Q: What does r²SCAN+rVV10 give for Na₃BiCl₆ in R3̄?
A: The average partial charge on sodium by Bader partitioning is 0.88 e, the average partial charge on bismuth by Bader partitioning is 1.78 e and the average partial charge on chlorine by Bader partitioning is -0.74 e.

Q: What does r²SCAN give for RhZnGe in I4/mmm?
A: The average partial charge on rhodium by Bader partitioning is -0.57 e, the average partial charge on zinc by Bader partitioning is 0.24 e and the average partial charge on germanium by Bader partitioning is 0.34 e.

Task: estimate the r²SCAN result for La₆Mg₂₃Ir in Fm3̄m.
Answer: average partial charge on lanthanum by Bader partitioning 1.13 e, average partial charge on magnesium by Bader partitioning -0.16 e and average partial charge on iridium by Bader partitioning -2.08 e

Q: What does r²SCAN give for Li₆WP₄ in P6₃mc?
A: The average partial charge on lithium by Bader partitioning is 0.88 e, the average partial charge on tungsten by Bader partitioning is 0.95 e and the average partial charge on phosphorus by Bader partitioning is -1.55 e.

Task: estimate the r²SCAN+U result for KCeBr3 in C2/m.
Answer: average partial charge on potassium by Bader partitioning 0.85 e, average partial charge on cerium by Bader partitioning 1.48 e and average partial charge on bromine by Bader partitioning -0.78 e

Q: What does r²SCAN give for yavapaiite-type SrGe(PO₄)₂ in C2/m?
A: The average partial charge on strontium by Bader partitioning is 1.73 e, the average partial charge on germanium by Bader partitioning is 2.70 e, the average partial charge on phosphorus by Bader partitioning is 3.89 e and the average partial charge on oxygen by Bader partitioning is -1.53 e.

Task: estimate the r²SCAN+U+rVV10 result for CsLaCoCl6 in C2.
Answer: average partial charge on cesium by Bader partitioning 0.90 e, average partial charge on lanthanum by Bader partitioning 2.13 e, average partial charge on cobalt by Bader partitioning 1.29 e and average partial charge on chlorine by Bader partitioning -0.72 e

Q: What does r²SCAN+rVV10 give for La₂U₂Se₇ in Imm2?
A: The average partial charge on lanthanum by Bader partitioning is 1.83 e, the average partial charge on uranium by Bader partitioning is 1.98 e and the average partial charge on selenium by Bader partitioning is -1.09 e.

Q: What does r²SCAN give for SrIrCuGa in R3m?
A: The average partial charge on strontium by Bader partitioning is 1.38 e, the average partial charge on iridium by Bader partitioning is -1.44 e, the average partial charge on copper by Bader partitioning is -0.19 e and the average partial charge on gallium by Bader partitioning is 0.26 e.

Q: What does r²SCAN give for Ba3MnN4 in Pbca?
A: The average partial charge on barium by Bader partitioning is 1.39 e, the average partial charge on manganese by Bader partitioning is 1.55 e and the average partial charge on nitrogen by Bader partitioning is -1.43 e.

Q: What does r²SCAN+rVV10 give for C4H17B11 in P21/m?
A: The average partial charge on carbon by Bader partitioning is -0.50 e, the average partial charge on hydrogen by Bader partitioning is -0.36 e and the average partial charge on boron by Bader partitioning is 0.74 e.

Task: estimate the r²SCAN result for CaPdZn₂Si in Imm2.
Answer: average partial charge on calcium by Bader partitioning 1.42 e, average partial charge on palladium by Bader partitioning -0.90 e, average partial charge on zinc by Bader partitioning -0.11 e and average partial charge on silicon by Bader partitioning -0.30 e